Crystal & Symmetry & Method & Result \\
\hline
V2RuN & R3m, #160 & DFT (r2SCAN) & electronic density of states at the Fermi level N(EF) 0.52 per eV per atom \\
Nb2AuAl & P4/mmm, #123 & DFT (r2SCAN) & distance between the nearest gold and aluminum atoms 2.76 Å; distance between nearest niobium atoms 2.76 Å \\
Th4P3N2 & C2/m, #12 & DFT (r2SCAN) & real part of the dielectric function at 633 nm 11; imaginary part of the dielectric constant at a wavelength of 633 nm 6.0 \\
K-type europium pyrosilicate & - & DFT (r2SCAN) & volume magnetization μ0M 1.05 T \\